crystal, space group, method, field gradient Vzz (Rb) [×10²¹ V/m²], field gradient's asymmetry (Rb), quadrupole coupling size (Rb) [MHz], highest NQR line (Rb) [MHz], field gradient Vzz (Tl) [×10²¹ V/m²], field gradient's asymmetry (Tl)
RbTlTcCl6, P-31c, r2SCAN+rVV10, 2.66, 0.00, 8.60, 4.30, 7.58, 0.00